* L21 NdAu2In: r²SCAN 400–700 nm absorption cross section per volume of a sphere in water in the small-particle limit 27 μm²/μm³, 700–1350 nm absorption cross section per volume of a sphere in water in the small-particle limit 3.1 μm²/μm³
* Zr2SnN (R-3m, no. 166): r²SCAN 400–700 nm absorption cross section per volume of a sphere in water in the small-particle limit 17 μm²/μm³, 700–1350 nm absorption cross section per volume of a sphere in water in the small-particle limit 5.2 μm²/μm³
* NbNi4In (Cmcm, no. 63): r²SCAN 400–700 nm absorption cross section per volume of a sphere in water in the small-particle limit 8.9 μm²/μm³, 700–1350 nm absorption cross section per volume of a sphere in water in the small-particle limit 2.9 μm²/μm³
* TaW4 (I4/m): r²SCAN 400–700 nm absorption cross section per volume of a sphere in water in the small-particle limit 12 μm²/μm³, 700–1350 nm absorption cross section per volume of a sphere in water in the small-particle limit 4.5 μm²/μm³
* Mg2Ir5SnSi2 (P4/mbm, no. 127): r²SCAN 400–700 nm absorption cross section per volume of a sphere in water in the small-particle limit 19 μm²/μm³, 700–1350 nm absorption cross section per volume of a sphere in water in the small-particle limit 5.2 μm²/μm³
* Nb2Ni3Si (P63/mmc, no. 194): r²SCAN 400–700 nm absorption cross section per volume of a sphere in water in the small-particle limit 12 μm²/μm³, 700–1350 nm absorption cross section per volume of a sphere in water in the small-particle limit 3.7 μm²/μm³
* WRh3Pt (P-1, no. 2): r²SCAN 400–700 nm absorption cross section per volume of a sphere in water in the small-particle limit 7.6 μm²/μm³, 700–1350 nm absorption cross section per volume of a sphere in water in the small-particle limit 2.4 μm²/μm³
* Ba2Pd2Ag (Immm, no. 71): r²SCAN 400–700 nm absorption cross section per volume of a sphere in water in the small-particle limit 20 μm²/μm³, 700–1350 nm absorption cross section per volume of a sphere in water in the small-particle limit 7.8 μm²/μm³
* Y2Pd (Pnma, no. 62): r²SCAN 400–700 nm absorption cross section per volume of a sphere in water in the small-particle limit 22 μm²/μm³, 700–1350 nm absorption cross section per volume of a sphere in water in the small-particle limit 6.8 μm²/μm³
* HfTiMoAu (P4mm, no. 99): r²SCAN 400–700 nm absorption cross section per volume of a sphere in water in the small-particle limit 11 μm²/μm³, 700–1350 nm absorption cross section per volume of a sphere in water in the small-particle limit 5.6 μm²/μm³
* CaHfZr2N4 (Imma, no. 74): r²SCAN 400–700 nm absorption cross section per volume of a sphere in water in the small-particle limit 36 μm²/μm³, 700–1350 nm absorption cross section per volume of a sphere in water in the small-particle limit 7.8 μm²/μm³
* CaRu6As4 (P-6m2, no. 187): r²SCAN 400–700 nm absorption cross section per volume of a sphere in water in the small-particle limit 13 μm²/μm³, 700–1350 nm absorption cross section per volume of a sphere in water in the small-particle limit 5.1 μm²/μm³
* YRh3 (P63/mmc, no. 194): r²SCAN 400–700 nm absorption cross section per volume of a sphere in water in the small-particle limit 13 μm²/μm³, 700–1350 nm absorption cross section per volume of a sphere in water in the small-particle limit 3.3 μm²/μm³
* Mg15Al (P-6m2, no. 187): r²SCAN 400–700 nm absorption cross section per volume of a sphere in water in the small-particle limit 4.3 μm²/μm³, 700–1350 nm absorption cross section per volume of a sphere in water in the small-particle limit 1.0 μm²/μm³
* Sr2Zn2Ga3 (C2/m): r²SCAN 400–700 nm absorption cross section per volume of a sphere in water in the small-particle limit 18 μm²/μm³, 700–1350 nm absorption cross section per volume of a sphere in water in the small-particle limit 6.2 μm²/μm³
* Sc2ZrAl (I4/mmm, no. 139): r²SCAN 400–700 nm absorption cross section per volume of a sphere in water in the small-particle limit 17 μm²/μm³, 700–1350 nm absorption cross section per volume of a sphere in water in the small-particle limit 4.9 μm²/μm³
* Ni4CuN (C2/c, no. 15): r²SCAN 400–700 nm absorption cross section per volume of a sphere in water in the small-particle limit 18 μm²/μm³, 700–1350 nm absorption cross section per volume of a sphere in water in the small-particle limit 5.1 μm²/μm³
* Pt2NiIn (P4/mmm, no. 123): r²SCAN 400–700 nm absorption cross section per volume of a sphere in water in the small-particle limit 15 μm²/μm³, 700–1350 nm absorption cross section per volume of a sphere in water in the small-particle limit 3.7 μm²/μm³
* Pt3Ag3Au (P63/m, no. 176): r²SCAN 400–700 nm absorption cross section per volume of a sphere in water in the small-particle limit 18 μm²/μm³, 700–1350 nm absorption cross section per volume of a sphere in water in the small-particle limit 3.9 μm²/μm³
* MgZr2Al (P4/mmm): r²SCAN 400–700 nm absorption cross section per volume of a sphere in water in the small-particle limit 14 μm²/μm³, 700–1350 nm absorption cross section per volume of a sphere in water in the small-particle limit 5.0 μm²/μm³
* Ti3Mn2Cu (P4/mmm, no. 123): r²SCAN 400–700 nm absorption cross section per volume of a sphere in water in the small-particle limit 15 μm²/μm³, 700–1350 nm absorption cross section per volume of a sphere in water in the small-particle limit 6.8 μm²/μm³
* Tb4ZrAl15 (R-3m): r²SCAN 400–700 nm absorption cross section per volume of a sphere in water in the small-particle limit 11 μm²/μm³, 700–1350 nm absorption cross section per volume of a sphere in water in the small-particle limit 4.5 μm²/μm³
* LaHf2Rh2 (I4/mmm, no. 139): r²SCAN 400–700 nm absorption cross section per volume of a sphere in water in the small-particle limit 15 μm²/μm³, 700–1350 nm absorption cross section per volume of a sphere in water in the small-particle limit 5.6 μm²/μm³
* Mg3Ni2In4 (C2/m, no. 12): r²SCAN 400–700 nm absorption cross section per volume of a sphere in water in the small-particle limit 12 μm²/μm³, 700–1350 nm absorption cross section per volume of a sphere in water in the small-particle limit 3.7 μm²/μm³